First-principles data

crystal; case; functional; remark; total-energy difference E − E(polar) [meV per 4-atom cell]
single SnTe sheet adopting the SnS crystal structure; at -2% biaxial strain, in a form that is relaxed from a start with the two planes slid opposite ways, and the metals close together between the chalcogens, on the polar form's lattice; r²SCAN; not checked against measurements; 114.87
single GeSe sheet adopting the SnS crystal structure; at +2% strain along the armchair axis with the other axis held, in a form that is relaxed from a start with the two planes slid opposite ways, and the metals close together between the chalcogens, on the polar form's lattice; r²SCAN+rVV10; "not checked against measurements; the gap closes away from the polar form, so it's sensitive to the k-mesh"; -52.47